ωB97M-V//ωB97X-D3(BJ) predicts that removal of one neutral chlorine atom from MoFCl4⁺ in vacuum to leave MoFCl3⁺ (remark: not checked against measurements) has a dissociation energy at 0 K of 1.49 eV.
ωB97M-V//ωB97X-D3(BJ) gives the gas-phase dissociation InEt(hmds)⁺ → In(hmds)⁺ + C2H5 (hmds: bis(trimethylsilyl)amido) (remark: not checked against measurements) a dissociation energy at 0 K of 2.58 eV.
ωB97M-V//ωB97X-D3(BJ) predicts that the gas-phase fragmentation of HfHCl⁺ to Cl⁺ and neutral HfH (remark: not checked against measurements) has a dissociation energy at 0 K of 10.91 eV.
ωB97M-V//ωB97X-D3(BJ) predicts that GeH3Br⁻(g) → GeH3(g) + Br⁻(g) (remark: not checked against measurements) has a dissociation energy at 0 K of 0.60 eV.
ωB97M-V//ωB97X-D3(BJ) gives the gas-phase dissociation AsHBr2⁻ → AsBr2⁻ + H (remark: not checked against measurements; a ground state's spin is unsure) a dissociation energy at 0 K of 2.73 eV.
ωB97M-V//ωB97X-D3(BJ) predicts that the gas-phase dissociation GaMeBr2⁻ → GaMeBr + Br⁻ (remark: not checked against measurements) has a dissociation energy at 0 K of 1.73 eV.
ωB97M-V//ωB97X-D3(BJ) gives SiOFBr⁻(g) → SiFBr(g) + O⁻(g) (remark: not checked against measurements) a dissociation energy at 0 K of 5.54 eV.
ωB97M-V//ωB97X-D3(BJ) gives the gas-phase reaction CHF2O⁻ → CHF2⁻ + O (parent molecule: difluoromethoxy radical) (remark: not checked against measurements) a dissociation energy at 0 K of 7.25 eV.
ωB97M-V//ωB97X-D3(BJ) predicts that the gas-phase dissociation MgCl(OMe)⁺ → MgCl + OCH3⁺ (rearranged) (remark: not checked against measurements) has a dissociation energy at 0 K of 1.75 eV.
ωB97M-V//ωB97X-D3(BJ) gives the gas-phase dissociation PhCOOH⁻ → Ph⁻ + HOCO (parent molecule: benzoic acid) (remark: not checked against measurements) a dissociation energy at 0 K of 3.69 eV.
ωB97M-V//ωB97X-D3(BJ) gives the gas-phase dissociation CoCp(CO)2⁺ → Co(CO)2⁺ + Cp (remark: not checked against measurements; unsure, as CCSD(T) disagrees; the double hybrid and the other functionals disagree; may be wrong, to judge by measurements) a dissociation energy at 0 K of 3.13 eV.
ωB97M-V//ωB97X-D3(BJ) predicts that the gas-phase reaction SnF2⁻ → SnF⁻ + F (remark: not checked against measurements) has a dissociation energy at 0 K of 5.23 eV.
ωB97M-V//ωB97X-D3(BJ) predicts that the gas-phase dissociation SiCl2(NMe2)2⁺ → SiCl(NMe2)2⁺ + Cl (remark: not checked against measurements) has a dissociation energy at 0 K of 2.62 eV.
ωB97M-V//ωB97X-D3(BJ) predicts that HfF2⁻(g) → HfF(g) + F⁻(g) (remark: not checked against measurements) has a dissociation energy at 0 K of 4.17 eV.
ωB97M-V//ωB97X-D3(BJ) predicts that the gas-phase fragmentation [TaHF4]⁺ (rearranged structure) → H⁺ + TaF4 (remark: not checked against measurements) has a dissociation energy at 0 K of 6.23 eV.
ωB97M-V//ωB97X-D3(BJ) predicts that the gas-phase dissociation SnEtCl2⁺ → SnEtCl + Cl⁺ (remark: not checked against measurements) has a dissociation energy at 0 K of 7.95 eV.